Si(110) with a monolayer of H (one on each outermost Si atom), etch step (*Si)(*SiH)2SiH + H2O(g) + H2O(g) → (*SiH)2SiH(OH) + *SiH + H2O(g) (H2O breaking the Si-Si back bond, with a second H2O as the proton's relay), 1.25 nm² cell by r2SCAN+rVV10 (remark: the saddle covers only a later part of the step) → Si-O distance at the transition state (a bond that the reaction forms) 1.76 Å, O-H distance at the transition state (a bond that the reaction forms) 1.16 Å, Si-H distance at the transition state (a bond that the reaction forms) 2.78 Å, O···H distance in the TS, shorter of the two bonds that break 0.98 Å, O···H distance in the TS, longer of the two bonds that break 1.22 Å, TS bond distance of the Si–Si bond cleaved in the reaction 3.83 Å
amorphous Si3N4 with 4.3 NH2 and 4.3 NH per nm², etch step (*N)2(*NH)Si(OH) + H2O(g) + H2O(g) → (*N)2Si(OH)2···*NH2 + H2O(g) (H2O adding across the Si-N back bond (to *NH), with a second H2O as the proton's relay), at the Si that starts bonded to O at 1.64, N at 1.71, N at 1.79 and N at 1.86 Å, 1.16 nm² cell by r2SCAN+rVV10 (remark: one patch of a glass that a learned potential made; one site of one small amorphous model; other bonds change too; the surface is metastable, as it has a lower form) → Si-O distance at the transition state (a bond that the reaction forms) 2.18 Å, O-H distance at the transition state (a bond that the reaction forms) 1.27 Å, N-H distance at the transition state (a bond that the reaction forms) 1.08 Å, O···H distance in the TS, shorter of the two bonds that break 1.17 Å, O···H distance in the TS, longer of the two bonds that break 1.61 Å, TS imaginary frequency (lower bound) 527 cm^-1
a-SiO2 with 2.1 OSiMe3/nm² and 2.1 OH/nm², etch step (*O)3Si(OSi(CH3)3) + H2O(g) → (*O)2Si(OH)(OSi(CH3)3) + *OH (H2O breaking the Si-O back bond), at the Si that starts bonded to O at 1.59, O at 1.61, O at 1.65 and O at 1.65 Å, whose 1.65 Å bond breaks, 1.45 nm² cell by r2SCAN+rVV10 (remark: one patch of a glass that a learned potential made; one site of one small amorphous model) → Si-O distance at the transition state (a bond that the reaction forms) 1.81 Å, O-H distance at the transition state (a bond that the reaction forms) 1.56 Å, oxygen–hydrogen separation in the transition state for the bond that breaks 1.02 Å, silicon–oxygen separation in the transition state for the bond that breaks 2.15 Å, TS imaginary frequency (lower bound) 249 cm^-1